| Crystal | Space group | Case | Functional | Result |
|---|---|---|---|---|
| B2 MgLi | Pm-3m | - | DFT-PBEsol | average DOS within approximately ±0.2 eV of the Fermi level 0.415 states/eV per atom; average Fermi velocity 9.187 10⁵ m/s; VRH shear modulus G 17.23 GPa; Young's modulus (Voigt–Reuss–Hill average) 42.40 GPa; elastic constant C11 36.51 GPa; elastic constant C12 21.05 GPa |
| Hf₂ZrC₂N | P3m1, No. 156 | (0001) plane strained biaxially by +2.4%, remaining dimensions unchanged | SCAN | average DOS within approximately ±0.2 eV of the Fermi level 0.166 states/eV per atom |
| Mn₆Co₂CN | P4/mmm, No. 123 | - | DFT-PBE | average DOS within approximately ±0.2 eV of the Fermi level 0.931 states/eV per atom; spin polarization ratio near the Fermi energy -36.75 %; maximum atom-resolved spin moment 2.577 Bohr magnetons |
| CrCuHgZn | P4mm, No. 99 | at 8 GPa | DFT-PBE | average DOS within approximately ±0.2 eV of the Fermi level 0.472 states/eV per atom; average Fermi velocity 5.309 10⁵ m/s; spin polarization ratio near the Fermi energy -18.17 %; maximum atom-resolved spin moment 2.994 Bohr magnetons |
| Pt₂GeSi | Pmm2, No. 25 | lattice fixed to that of Ni₂GeSi | DFT-PBEsol | average DOS within approximately ±0.2 eV of the Fermi level 0.385 states/eV per atom; average Fermi velocity 6.891 10⁵ m/s |
| Ni₆GaAl | P4/mmm, No. 123 | - | DFT-PBEsol | average DOS within approximately ±0.2 eV of the Fermi level 0.911 states/eV per atom; spin polarization ratio near the Fermi energy -40.42 %; maximum atom-resolved spin moment 0.249 Bohr magnetons |
| WTaSe₃Te | P3m1, No. 156 | uniaxial strain ε = -2.4% along [112̄0] | PBE+D3(BJ) | average DOS within approximately ±0.2 eV of the Fermi level 0.687 states/eV per atom; strain energy 3.955 meV per atom; uniaxial stress (+ tensile, − compressive) -1.663 GPa |
| CuZrN₂ | R3̄m, No. 166 | - | DFT (LDA) | average DOS within approximately ±0.2 eV of the Fermi level 0.930 states/eV per atom; average Fermi velocity 2.770 10⁵ m/s; maximum atom-resolved spin moment 0.000 Bohr magnetons |
| Hf2VN3 | P-3m1 | on the lattice of Hf2ZrN3 | TPSS | average DOS within approximately ±0.2 eV of the Fermi level 0.537 states/eV per atom |
| InBPAs | R3m, No. 160 | - | MS2 | average DOS within approximately ±0.2 eV of the Fermi level 0.201 states/eV per atom; average Fermi velocity 3.990 10⁵ m/s |
| SbNiO₃ | R3̄c, No. 167 | - | WC | average DOS within approximately ±0.2 eV of the Fermi level 0.453 states/eV per atom |
| NaCl-type AlAs | - | - | DFT-PBEsol | average DOS within approximately ±0.2 eV of the Fermi level 0.419 states/eV per atom; average Fermi velocity 7.434 10⁵ m/s |
| δ2-MoN | - | biaxial ε∥ = +1.5%, (0001) plane | WC | average DOS within approximately ±0.2 eV of the Fermi level 0.463 states/eV per atom; average Fermi velocity 6.883 10⁵ m/s |
| RbCu₄S₃ | P4/mmm, No. 123 | - | TPSS | average DOS within approximately ±0.2 eV of the Fermi level 0.517 states/eV per atom |
| FeSi | P6₃/mmc, No. 194 | from an initial WZ structure | DFT-PBEsol | average DOS within approximately ±0.2 eV of the Fermi level 1.112 states/eV per atom; average Fermi velocity 2.724 10⁵ m/s; spin polarization ratio near the Fermi energy -50.99 %; maximum atom-resolved spin moment 1.361 Bohr magnetons; energy difference ΔE with respect to the P213 phase 858.5 meV per atom |
| TiAl | P4/nmm | +2% uniaxial strain along [110] | DFT (LDA) | average DOS within approximately ±0.2 eV of the Fermi level 0.951 states/eV per atom |